DFT results

* a-InGaZnO$_4$ cooled at a rate of 270 × 10¹² K/s, O atom (neighbours Ga at 1.87 Å (which has 5 O), In at 2.05 Å (5 O), In at 2.14 Å (6 O); 1.94 Å from the defect) at an O vacancy (charge +2; the missing O was bonded to 3 In; nearest metals In at 2.3 Å, In at 2.5 Å, In at 2.7 Å, In at 3.2 Å and Ga at 3.5 Å): LAK with a full core hole on r2SCAN geometries (remark: such values missed their lab check; a learned potential made the glass) shift of the onset of the O K-edge absorption (relative to the same atom without the defect) -1.46 eV, shift of the centroid of the O K-edge absorption (relative to the same atom without the defect) 0.22 eV